Calculated properties

transition-state theory on rev-vdW-DF2//r2SCAN+rVV10 predicts that the reaction O-H* + CoCp2 → O-Co(C5H5)* + CpH (CoCp2 = bis(cyclopentadienyl)cobalt) at a full inhibitor layer of bis(dimethylamino)dimethylsilane (bound by SiMe2(NMe2)2 + H* → SiC4H12N* + C2H7N; 2.1 per nm²) on a-SiO2 with a surface OH coverage of 4.1 per nm² (cell footprint 1.45 nm², gas pressure set to 10 Pa) (remark: not checked against measurements; one patch of a glass that a learned potential made; the slab has a lower form; with estimated vibrations) has an Arrhenius E_a of the reaction from the adsorbed state at 250 °C of 2.63 eV, a log10(k/s⁻¹) from the adsorbed state at 250 °C of -14.1, a log10 of the backward rate constant (s⁻¹) at 250 °C of 0.4 and a log10 of the probability of reaction per gas-surface collision at 250 °C of -24.7.